Calculated properties

crystal, space group, system, method, remark, result
amorphous Al2O3 on amorphous InGaZn4O7, -, Zn atom (bonded to 3 O at 1.88 Å; 2.6 Å from the defect's centre; 2.7 Å into the amorphous InGaZn4O7 from the interface) at an O vacancy (charge +2; 1.4 Å into the amorphous InGaZn4O7 from the interface) in a stack, HSE06 ΔSCF, atoms' shifts narrowly missed their lab check; one small model of the interface, Zn 2p binding energy shift with respect to the same atom without the defect 1.12 eV
amorphous Ga-Zn oxide (Ga:Zn = 2:1), -, "Zn atom (bonded to 5 O; 2.59 Å from the defect) at interstitial H (charge +1; as a hydroxyl; nearest metals Ga at 2.3 Å, Zn at 2.4 Å, Ga at 2.5 Å, Ga at 2.5 Å and Zn at 2.6 Å)", HSE06 on r2SCAN geometries, such values missed their lab check; a learned potential made the glass, zinc-67 quadrupolar coupling C_Q 26.1 MHz
"freestanding Hf0.5Zr0.5O2 membrane with (101) faces and 6 cation layers, derived from the polar oIII polymorph (Pca2_1)", -, "polar c axis, layer-by-layer Hf/Zr ordering, no adsorbates", r2SCAN+rVV10, not checked against measurements; it may have no barrier to the lower form; only metastable, E_vac(P+ face) − E_vac(P− face) -0.90 eV
"bare Si(111), with adatoms and rest atoms (2×2)", -, "one impact of a neutral 25 eV Ar atom, incident along the surface normal, on a trajectory passing 1.28 Å from the Si atom 1.3 Å below the top and 1.35 Å from the Si atom 1.8 Å below the top, substrate at 0 K, depth measured down from the topmost host atom, negative above it", r2SCAN molecular dynamics, "one trajectory, not a mean", depth of the incident particle at 1.2 fs -2.27 angstrom; depth of the incident particle at 7.1 fs -1.62 angstrom; depth of the incident particle at 13 fs -0.97 angstrom; depth of the incident particle at 19.2 fs -0.32 angstrom; depth of the incident particle at 25.9 fs 0.31 angstrom; depth of the incident particle at 27.4 fs 0.44 angstrom
rearranged form of amorphous HfO2 with F, -, "recoil ejection of O from the surface, kick along the outward normal to the O atom, which has 3 O-Hf bonds to the surface and lies 3.15 Å below the highest atom, 1.19 nm² cell at 0 K", PBEsol on r2SCAN geometries, not checked against measurements; a learned potential made the glass, rigid dissociation energy for loss of neutral O (no atoms relaxed) 9.92 eV
β-PbF2(111) slab, -, "reaction Pb* + F* + Ga(NMe2)3(g) → Pb(NMe2)* + GaF(NMe2)2(g) at a top Pb atom (originally bonded to 7 F), 1.35 nm² supercell", r2SCAN+rVV10, not checked against measurements; may include a rearrangement of the surface, reaction energy of the ligand's uptake 0.76 eV
hydrogen interstitial defect in amorphous In-Ga-Zn oxide of metal composition In:Ga:Zn = 2:3:1, -, realization no. 3 of the 174-atom cell, DD-PBE0 + transition-state theory with r2SCAN prefactors, "a learned potential made the glass; the activation energy is too high, to judge by measurements", "common logarithm of the defect's effective diffusion coefficient in cm² s⁻¹, 100 °C, EF = EC, trapping at charge -1 included -17.8"
aluminum nitride, -, "Co_Al, charge -1, spin 3/2, about C3v symmetry, nucleus: Co with 4 N at 2.02 to 2.03 Å, part of the defect and with the most spin", PBEsol on HSE06 geometries, "transition-metal guests' couplings missed their lab check; the orbital term is left out, and may be large", isotropic HFC a_iso for cobalt-59 -91.5 MHz; ⁵⁹Co dipolar hyperfine term A_dip (A∥ = A_iso + 2A_dip) -4.74 MHz
the reaction Ru(chd)* → Ru(cyclo[CH2CHCHCHCHCH])* + H* on Ru(10-15) precovered with 13.3 O per nm², -, "1.35 nm² cell, chd: 1,3-cyclohexadiene", rev-vdW-DF2, "this method missed its lab check on clean surfaces' barriers; the layer rearranges into a higher form than its reference, and a lower one may exist; the barrier may be too high, as the path starts above the reactants' lowest state; the search may have missed a lower arrangement of the layer; the barrier may be too low, as DFT didn't follow the whole path", "transition-state energy relative to the adsorbed reactant 0.82 eV; reverse barrier height, Eb,rev, from products at infinite separation on the surface 0.11 eV"
rhombohedral yttrium oxyfluoride, R-3m, Re_Y, HSE06 hybrid DFT, the carriers may be the host's own; a charge may not be stable, maximum stable charge state 4 e
amorphous In-Ga-Zn oxide (In:Ga:Zn = 1:1:4), -, metal with a share of the trapped electrons at interstitial H (charge -1; with two electrons trapped on metals), LAK ΔSCF on r2SCAN geometries, "not checked against measurements; a learned potential made the glass; without the cell's charged background, about 0.2 eV higher per unit of positive charge; some sites may ionize in a larger cell; some sites aren't minima in HSE06; some sites include a lasting rearrangement of the glass; most sites are probably less stable than at charge +1", "In 3d core-level shift (CLS) averaged over 26 In sites and referenced to the mean In binding energy in the defect-free film -0.47 eV; In 3d XPS binding-energy shift from the element's average in the defect-free film (lowest of 26 sites occupied by In) -0.84 eV; In 3d binding energy minus its mean over In atoms in the defect-free film, highest of 26 sites where the atom in question is In 0.14 eV; mean shift in In 3d core-electron binding energy (ΔCEBE) across the 12 sites whose first coordination shell is 3 O, measured from the In average in the defect-free film -0.39 eV; mean shift in In 3d core-electron binding energy (ΔCEBE) across the 10 sites whose first coordination shell is 4 O, measured from the In average in the defect-free film -0.49 eV; mean shift in In 3d core-electron binding energy (ΔCEBE) across the 3 sites whose first coordination shell is 5 O, measured from the In average in the defect-free film -0.67 eV"
As2Se3, C2/m, "vanadium (V, which isn't a vacancy) on As's site, on the 4i site with 6 Se neighbours at a mean 2.68 Å", r2SCAN+rVV10 with HSE06 band edges, a charge may not be stable; such peaks were too low in GaN; this method missed its lab check on levels, "Eem (radiative h⁺ capture, initial charge -1) 0.65 eV"
gallium nitride, -, "Ta_Ga, charge +1, spin 1/2, about Cs symmetry, nucleus: Ga with 4 N at 1.93 to 1.97 Å, 3.28 Å from the atom with the most spin, mean of 2 alike", HSE06 hybrid DFT, the isotropic part lacks core polarization, smallest-magnitude principal value of the ⁶⁹Ga hyperfine tensor 42.0 MHz; gallium-69 hyperfine parameter along the principal axis of second-strongest coupling 43.1 MHz; ⁶⁹Ga principal hyperfine coupling constant (largest in magnitude) 48.9 MHz
bare Rh(111) surface, -, "ordered monolayer of the phosphonic acid C10H6F17O3P (R-PO(OH)2 → RPO3H* + ½ H2, R = 1H,1H,2H,2H-perfluorodecyl), 2.3 molecules/nm², 1 per cell", rev-vdW-DF2, this kind of calculation missed its lab check; such tilts were far too large, chain tilt angle from the surface normal 50 degrees
interstitial O near the interface of amorphous SiO2 on amorphous InGaZnO4 (model 2), -, "4.0 Å into the amorphous InGaZnO4 from interface 2, bonded to 2 In + 1 Zn at charge +2, bonded to 2 In + 1 Zn at charge -2, Fermi level at the VBM of amorphous InGaZnO4, against O2 molecules", HISS, one site in one model; the defect moves or rebonds away from this site; not checked against measurements, E_f (q = +2) -2.05 eV; E_f (q = +1) -1.15 eV; E_f (q = 0) 0.52 eV
wurtzite AlN with zirconium substituted on 6.25% of cation sites and a compensating cation-vacancy concentration of 2.08% of cation sites, -, "ε = -1% (biaxial), (0001) film, Al44Zr3N48 SQS supercell, collective wurtzite-to-wurtzite inversion via the layered-hexagonal geometry", r2SCAN+rVV10, not checked against measurements, polarisation switching barrier 399.9 meV per formula unit; energy difference between the reversed and initial states at fixed dopant positions 0.1 meV per formula unit; Ps = ΔP/2 along the c axis 131.0 μC cm⁻²